Computed values

When TaMo2AlB8 (P6/mmm) is calculated with PBEsol, the theoretical electronic band gap is 0.00 eV. When Ca5TeSe4 (Immm) (at 1.5 GPa) is calculated with TASK, the theoretical minimum direct energy gap is 3.130 eV. We ran revTPSS on cubic PtSi2 (#225) and found that its volume per atom is 15.9 Å^3/atom. We ran optB88-vdW on orthorhombic In2GaNAs2 (#44) and found that its density of states N(E) averaged over approximately EF ± 0.2 eV is 0.101 states/eV per atom. When monoclinic BiGaO3 (#8) is calculated with PBEsol, the volume per atom is 12.9 Å^3/atom. We ran BEEF-vdW on tetragonal AgSbSn (#107) and found that its formation energy per atom is 0.12 eV atom⁻¹. We ran LDA on rhombohedral Hf2TiSe6 (#148) ((0001) plane strained biaxially by -3%) and found that its density of states N(E) averaged over approximately EF ± 0.2 eV is 0.213 states/eV per atom. When trigonal Sn2PtSe6 (#162) (biaxially strained by +1.5% in the (0001) plane, cell otherwise fixed) is calculated with rVV10, the energy difference ΔE with respect to the unstrained lattice is 4.679 meV/atom and the average in-plane stress (σxx + σyy)/2 (tensile > 0) is 1.913 GPa. When NiAs-type SnCu ((0001) plane strained biaxially by +2%) is calculated with HISS, the theoretical electronic band gap is 0.00 eV. When Zn2GeSiSbAs3 (P1) is calculated with r2SCAN, the formation energy per atom is -0.18 eV atom⁻¹. When rhombohedral ZnAl (#166) is calculated with LDA (remark: doubtful), the Fermi-surface average of vF is 11.66 10⁵ m/s. We ran DSH on rhombohedral GaAlB2N4 (#160) ((0001) plane strained biaxially by +0.5%) and found that its theoretical minimum direct energy gap is 5.734 eV.